{"compound": "ZB gallium monoarsenide", "system": "B incorporated on the As sublattice (B_As), most stable geometry for each charge state", "method": "DD-r²SCAN", "relaxation volume (charge -2, Fermi level at the valence band top) [Å³]": -17.3, "relaxation volume (charge -2, Fermi level at the conduction band bottom) [Å³]": -53.8, "slope of the formation energy with tensile biaxial strain in the (001) plane (charge -2, Fermi level at the valence band top) [meV/%]": 93, "slope of the formation energy with tensile strain under uniaxial stress along [110] (charge -2, Fermi level at the valence band top) [meV/%]": 46}
{"compound": "gaseous C2F4", "system": "name: tetrafluoroethylene", "method": "ωB97M-V//ωB97X-D3(BJ)", "remark": "not checked against measurements; spin-contaminated; the ion is at best metastable", "anion vertical detachment energy [eV]": 1.90}
{"compound": "CCHCHC on O/Ru(0001) at an O precoverage of 9.8 atoms/nm²", "system": "surface cell area 1.02 nm²", "method": "RPBE//rev-vdW-DF2", "remark": "the same calculation in rev-vdW-DF2 missed its lab check on clean surfaces", "formation energy (against CH4(g) and H2(g)) [eV]": 6.35, "change in adsorption energy from the clean surface (positive if weaker) [eV]": 1.55}
{"compound": "gas-phase abstraction Ru(cymene)(tmm) + CH3 → Ru(cyclo[C(C(CH3)2)CHCHC(CH3)CHCH])(tmm) + CH4", "system": "cymene: p-cymene, tmm: trimethylenemethane", "method": "PBE0-D3(BJ)//ωB97X-D3(BJ)", "remark": "the same calculation in ωB97M-V missed its lab check on transition metals' reaction enthalpies", "reaction enthalpy at 298 K [kJ/mol]": -79.4}
{"compound": "gaseous IrCl(PF3)2", "system": "name: chlorobis(trifluorophosphine)iridium", "method": "ωB97M-V without VV10//ωB97X-D3(BJ)", "dipole moment [D]": 1.98}
{"compound": "8-layer stack of BN in Ab Bc Ca Ab Bc Ca Ab Bc stacking", "system": "stacking order: bottom → top, anions: uppercase", "method": "optB86b-vdW", "remark": "not checked against measurements", "mean electrostatic potential at layer 2's atoms minus layer 1's (from the bottom) [mV]": 163.3, "mean electrostatic potential at layer 3's atoms minus layer 2's (from the bottom) [mV]": 147.6, "mean electrostatic potential at layer 4's atoms minus layer 3's (from the bottom) [mV]": 146.7, "mean electrostatic potential at layer 5's atoms minus layer 4's (from the bottom) [mV]": 146.6, "mean electrostatic potential at layer 6's atoms minus layer 5's (from the bottom) [mV]": 146.4, "mean electrostatic potential at layer 7's atoms minus layer 6's (from the bottom) [mV]": 145.0}
{"compound": "NiRhP", "space_group": "#129", "system": "cell and coordinates from the r²SCAN meta-GGA", "method": "PBEsol", "ballistic conductance per area (across the (001) plane) [×10¹⁵ S/m²]": 0.228, "ballistic conductance per area (across the (100) plane) [×10¹⁵ S/m²]": 0.269, "ballistic conductance per area (across the (110) plane) [×10¹⁵ S/m²]": 0.254, "ballistic conductance per area (across the (101) plane) [×10¹⁵ S/m²]": 0.252, "ballistic conductance per area (across the (111) plane) [×10¹⁵ S/m²]": 0.251}
{"compound": "amorphous form of InGaZnO₄", "system": "In atom (neighbours O at 2.01, 2.03, 2.17, 2.18 and 2.48 Å; nearest metal Ga at 3.03 Å), quenched sample no. 4, free of defects", "method": "LAK ΔSCF on r²SCAN geometries", "remark": "not checked against measurements; a learned potential made the glass", "core-level In 3d binding-energy shift (relative to its element's mean in the defect-free film) [eV]": -0.09}
{"compound": "Ir(111), with a quarter layer of O in fcc hollows (2×2), after adsorbing 3.9 Cl per nm²", "system": "reaction HCl(g) → Cl(surface) + 1/2 H2(g), 1.02 nm² surface cell", "method": "RPBE//r²SCAN+rVV10", "remark": "r2SCAN+rVV10 missed its lab check", "mean reaction energy (from zero up to this coverage) [eV]": -0.13}
{"compound": "RhCl(PF₃)₂(a) + AlH₂(a) → Rh(PF₃)₂(a) + AlH₂Cl(a) on a Rh(111) surface", "method": "harmonic transition-state theory on r²SCAN+rVV10//rev-vdW-DF2", "remark": "the same calculation in rev-vdW-DF2 missed its lab check on barriers; a bond is so stretched that an adsorbate may be little more than its pieces; the slab's lower magnetic state isn't used", "log10 of the forward rate constant in s⁻¹ (200 °C, per site at unit coverages)": 9.2, "log10 of the forward rate constant in s⁻¹ (300 °C, per site at unit coverages)": 9.8, "log10 of the forward rate constant in s⁻¹ (400 °C, per site at unit coverages)": 10.3, "log10 of the backward rate constant in s⁻¹ (300 °C, per site at unit coverages)": 3.5}
{"compound": "pristine surface of amorphous Al₂O₃", "system": "surface Al atom (bonded to 4 O, and to Cl of the adsorbate; 1.0 Å below the adsorbate-free surface's top heavy atom) beside reacted TiCl4 (split into Cl3Ti (on Al and O) and Cl (on Al)), coverage 0.90 × 10¹⁴ cm⁻²", "method": "r²SCAN on r²SCAN+rVV10 geometries", "remark": "one small patch, and a learned potential made the glass; other products may be lower", "Bader charge of Al (ground state) [e]": 2.48, "Bader charge of Al (with the core hole, counting its charge) [e]": 2.88}
{"compound": "tetragonal tin monophosphide", "system": "grain-boundary-free, perfectly rough surfaces (p = 0), orientationally averaged", "method": "RPBE + a Boltzmann size-effect model", "remark": "not checked against measurements; its bulk resistivity comes from a calculation that missed its lab check", "square-wire resistivity at 295 K (5 nm wide) [μΩ cm]": 118, "square-wire resistivity at 295 K (10 nm wide) [μΩ cm]": 72.8, "square-wire resistivity at 295 K (20 nm wide) [μΩ cm]": 50.2, "square-wire resistivity at 295 K (50 nm wide) [μΩ cm]": 37.2}
{"compound": "amorphous multicomponent oxide with In, Ga and Zn cations in a mole ratio of 3:1:2", "system": "Zn atom (bonded to 4 O at 1.92 to 2.14 Å), quenched sample no. 5, free of defects", "method": "r2SCAN", "remark": "such values missed their lab check; a learned potential made the glass", "quadrupole coupling C_Q of ⁶⁷Zn [MHz]": 26.8, "field-gradient asymmetry η": 0.42}
{"compound": "freestanding (210)-oriented film of rocksalt MgO (Fm-3m, 11 cation layers thick)", "system": "pristine surface", "method": "HSE06 on r²SCAN+rVV10 geometries", "remark": "not checked against measurements; the k-mesh can miss a band edge", "ionisation energy (mean of both faces) [eV]": 6.22, "electron affinity (mean of both faces) [eV]": 1.56, "calculated band gap (counting any surface states) [eV]": 4.7}
{"compound": "GaN(0001) with 0.75 Cl per top-layer Ga atom", "system": "surface Cl atom (bonded to Ga; 0.2 Å below the surface's top heavy atom; one of 3 alike)", "method": "HSE06 ΔSCF on r²SCAN+rVV10 geometries", "remark": "its lab check passed, but had no case like this; the slab has an unscreened polarization field", "core-level Cl 2p3/2 binding energy (from the vacuum level, calibrated to one measured line) [eV]": 204.86}
{"compound": "amorphous In-Ga-Zn oxide (In:Ga:Zn = 2:2:1)", "system": "O atom (neighbours In at 2.07 Å (which has 5 O), In at 2.09 Å (6 O), In at 2.12 Å (6 O)), defect-free, quenched sample 2, 1 eV broadening, energy scale calibrated to ZnO's measured peak", "method": "LAK with a full core hole on r²SCAN geometries", "remark": "such values missed their lab check; a learned potential made the glass", "onset of the O K-edge absorption (where the cross-section reaches 0.25 Mb) [eV]": 531.20, "centroid of the O K-edge absorption (over 528 to 548 eV) [eV]": 538.24, "peak energy of the O K-edge absorption (1st of 4 peaks) [eV]": 533.2, "peak energy of the O K-edge absorption (2nd of 4 peaks) [eV]": 536.8, "peak energy of the O K-edge absorption (3rd of 4 peaks) [eV]": 539.4, "peak energy of the O K-edge absorption (4th of 4 peaks) [eV]": 546.6}
{"compound": "the gas-phase ion-pair formation e⁻ + CFClI → CFI⁺ + Cl⁻ + e⁻", "method": "PBE0-D3(BJ)//ωB97X-D3(BJ)", "remark": "not checked against measurements", "thermochemical threshold energy at 0 K [eV]": 8.59}
{"compound": "amorphous Ti54C36N10", "system": "melt-quenched", "method": "PBEsol", "remark": "some light atoms bonded to each other; a learned potential made the glass", "density [g/cm³]": 4.69}
{"compound": "HfO₂/InP(001) stack (In-terminated substrate)", "system": "In atom (bonded to 2 O at 2.12 to 2.14 Å and 2 P at 2.54 to 2.57 Å; 0.6 Å into the InP from the interface) in a stack", "method": "r²SCAN ΔSCF on HSE06 geometries", "remark": "atoms' shifts narrowly missed their lab check; one small model of the interface", "core-level In 3d binding-energy shift (relative to the mean line inside the InP) [eV]": 0.14}
{"compound": "gaseous Sn(SH)4", "method": "PBE0-D3(BJ)", "Sn-S distance (centre to ligand) [Å]": 2.394, "intrinsic atomic orbital charge on the central Sn [e]": 0.94, "Bader charge on the central Sn [e]": 1.62}
{"compound": "reaction MoCp(CO)* → Mo(CO)* + (Cp)* on Mo(111)", "method": "rev-vdW-DF2", "Mo-C distance in the transition state (breaking bond) [Å]": 3.34, "magnitude of the transition state's imaginary frequency (rigid slab) [cm-1]": 86, "net Bader charge on the adsorbate in the transition state [e]": -1.53, "zero-point correction to the forward barrier [eV]": -0.10}
{"compound": "lone Hf atom on a substrate-free pristine GaS single layer", "system": "in the ground-state configuration", "method": "r²SCAN+rVV10", "remark": "a lower state that displaces an atom of the sheet isn't counted", "distance from the sheet's mid-plane [Å]": 1.79, "Bader charge of Hf [e]": 1.69, "Hirshfeld moment of Hf [μB]": 0.00, "net spin moment [μB]": 0, "shortest Hf-S distance [Å]": 2.34, "shortest Hf-Ga distance [Å]": 2.49}
{"compound": "fluorine interstitial (F_i) in a-In-Ga-Zn-O with In:Ga:Zn = 2:1:2", "system": "site where it relaxes to a fluoride ion in charge state -1, F coordinated to two In atoms at 2.13 and 2.32 Å, EF at the CBM, relative to ½F₂", "method": "r2SCAN", "remark": "a learned potential made the glass; not checked against measurements; one site in one model", "formation energy (charge -1) [eV]": -3.02}
{"compound": "hydrogen interstitial in a-Ga₂O₃", "method": "HSE06 (relaxed in HSE06)", "remark": "a learned potential made the glass; not checked against measurements", "standard deviation over sites of the lowest single-hop barrier (charge +1, the proton moves to another O) [eV]": 0.20, "standard deviation over sites of the lowest single-hop barrier (charge -1, from H on metal to a hydroxyl) [eV]": 0.41}
{"compound": "amorphous In-Ga-Zn oxide (In:Ga:Zn = 5:1:3)", "system": "nearest metal to an H on metal at an O vacancy holding one H (charge +1)", "method": "LAK on r²SCAN geometries", "remark": "such values missed their lab check, which had only other elements; a learned potential made the glass; some sites aren't minima in HSE06; some sites include a lasting rearrangement of the glass", "size of the quadrupole coupling C_Q of ¹¹⁵In (mean over 6 sites where that is In) [MHz]": 236, "size of the quadrupole coupling C_Q of ¹¹⁵In (lowest of 6 sites where that is In) [MHz]": 162, "size of the quadrupole coupling C_Q of ¹¹⁵In (highest of 6 sites where that is In) [MHz]": 281, "scatter (1σ) of the size of the quadrupole coupling C_Q of ¹¹⁵In (over 6 sites where that is In) [MHz]": 47, "size of the quadrupole coupling C_Q of ¹¹⁵In (mean over the 3 sites where it's bonded to 4 O and 1 H) [MHz]": 234, "size of the quadrupole coupling C_Q of ¹¹⁵In (mean over the 3 sites where it's bonded to 5 O and 1 H) [MHz]": 238}
{"compound": "reaction Ti(N(CH3)2)2(Cp)* → Ti(N(CH3)2)2* + (Cp)* on Si-terminated C54-TiSi2(111)", "method": "RPBE//rev-vdW-DF2", "remark": "this method puts whole depositions too far uphill; the surface itself rearranges", "reaction energy (each species adsorbed separately) [eV]": -0.08}
{"compound": "clean Si(001)-2×1 with rebonded SB steps", "system": "reaction C2H2(g) → C2H2* (addition to dangling bonds; one C atom bonds to each site) at the two atoms of the upper terrace's last dimer (bare Si and bare Si), 4.73 nm² cell", "method": "r²SCAN+rVV10", "remark": "this method missed its lab check on barriers; no saddle was found; the barrier from the intact adsorbed state is unknown; the steps were kept buckled, though a level form with spins is lower in some methods", "activation barrier (from the start of the path) [eV]": 0.00}
{"compound": "SiO2 on 4H-SiC(1-100)", "system": "model's 73 C atoms bonded to four Si in the 4H-SiC in a stack", "method": "PBEsol on HSE06 geometries", "remark": "atoms' shifts narrowly missed their lab check; one small model of the interface", "mean initial-state C 1s binding-energy shift (relative to the mean line inside the 4H-SiC) [eV]": -0.02, "lowest initial-state C 1s binding-energy shift (relative to the mean line inside the 4H-SiC) [eV]": -0.24, "highest initial-state C 1s binding-energy shift (relative to the mean line inside the 4H-SiC) [eV]": 0.20}
{"compound": "amorphous multicomponent oxide with In, Ga and Zn cations in a mole ratio of 1:3:6", "system": "Zn atom (neighbours O at 1.90, 1.93, 2.10 and 2.19 Å; nearest metal Zn at 2.66 Å; 3.9 Å from the defect) at interstitial H (charge +1; as a hydroxyl; nearest metals Zn at 2.5 Å, In at 2.5 Å, Zn at 2.8 Å, In at 2.8 Å and Zn at 2.8 Å)", "method": "r2SCAN", "remark": "not checked against measurements; a learned potential made the glass; without the cell's charged background, about 0.2 eV higher per unit of positive charge; with the core hole its sign may differ", "initial-state Zn 1s binding-energy shift (relative to its element's mean in the defect-free film) [eV]": 0.70, "initial-state Zn 1s binding-energy shift (relative to the same atom without the defect) [eV]": 0.82}
{"compound": "reaction Ir(NO)⁺(g) → Ir⁺(g) + NO(g)", "method": "ωB97M-V//ωB97X-D3(BJ)", "remark": "not checked against measurements; unsure, as CCSD(T) disagrees; includes a large, rough spin-orbit shift; the double hybrid and the other functionals disagree; a ground state's spin is unsure", "dissociation energy at 0 K [eV]": 3.15}
{"compound": "Se-doped GaAs (F-43m, 6.25% of As sites substituted, 1.4×10²¹ cm⁻³)", "system": "periodic dopants in charge state q = 0, undoped lattice parameters from r2SCAN, w/o SOC", "method": "HSE06 on r²SCAN geometries", "remark": "not checked against measurements; the sampled k-points may miss some valleys", "Fermi level above the conduction band edge (undoped host with as many electrons in jellium) [eV]": 0.833}
{"compound": "gas-phase reaction Pb(OtBu)2 → Pb(OH)(OtBu) + Me2C=CH2", "method": "r²SCAN-D4//PBE0-D3(BJ)", "remark": "not checked against measurements", "activation enthalpy at 298 K (one step) [kJ/mol]": 218.6}